- trigonal barium magnesium tantalum oxide (Ba3MgTa2O9) in P-3m1: r²SCAN with the gap of HSE06, with independent particles highest principal refractive index at 450 nm 2.12